First-principles data

When ruthenium vanadium oxide (RuV2O5) (No. 31) is calculated with r2SCAN+U, the cell volume per atom is 10.3 Å³/atom.
When aluminum oxide (Al2O3) (No. 14) is calculated with DFT (r2SCAN), the net magnetization is 0.00 Bohr magnetons per atom.
When the Cr-Ru compound CrRu3 (No. 194) (NSP calculation) is calculated with DFT (r2SCAN), the bulk modulus K is 321 GPa.
When C14 Ta2Ni3Si is calculated with DFT (r2SCAN), the cell volume per atom is 12.8 Å³/atom.
We ran DFT (r2SCAN) on the Co-Ni-Cu compound Co3Ni4Cu (No. 123) and found that its cell volume per atom is 10.7 Å³/atom.
We ran r2SCANh on praseodymium yttrium hydride (PrY3H6) (No. 164) (remark: 4f moments left out; the magnetic order is undecided) and found that its net magnetization is 0.00 Bohr magnetons per atom.
When lutetium zirconium manganese boride (LuZrMnB6) (No. 55) is calculated with DFT (r2SCAN), the shear modulus is 226 GPa and the E is 514 GPa.
When SrNi2C2 (Cmmm) is calculated with DFT (r2SCAN), the E_f is 0.05 eV per atom.
When Y3BO3N2 (No. 187) is calculated with DFT (r2SCAN), the mass per unit volume is 4.41 g/cm^3, the energy relative to competing phases is 109 meV per atom and the cohesion energy is 6.86 eV per atom.
We ran r2SCAN+U on MnTiO3F (Cc) and found that its mass per unit volume is 4.38 g/cm^3 and its energy relative to competing phases is 14 meV per atom.
We ran DFT (r2SCAN) on silver rhodium hafnium oxide (Ag3RhHfO5) (No. 63) and found that its mass per unit volume is 8.71 g/cm^3, its energy relative to competing phases is 167 meV per atom, its cohesion energy is 4.77 eV per atom and its density of states at the Fermi level is 0.24 per eV per atom.
When niobium copper boride (Nb2Cu2B) (No. 2) is calculated with DFT (r2SCAN), the mass per unit volume is 8.38 g/cm^3, the cohesion energy is 5.67 eV per atom and the density of states at the Fermi level is 0.415 per eV per atom.
When Sr3ZrSe5 (P21/c) is calculated with DFT (r2SCAN), the E_f is -2.00 eV per atom.
We ran DFT (r2SCAN) on rhenium osmium carbide (Re4OsC) (No. 164) and found that its net magnetization is 0.00 Bohr magnetons per atom.
We ran DFT (r2SCAN) on a (100) slab of CuScSiS4 (No. 82) and found that its surface energy per unit area is 0.38 J/m².
We ran hybrid DFT (HSE06) on NaCrTe2 (P63mc) and found that its calculated minimum vertical gap between the valence and conduction bands is 1.26 eV.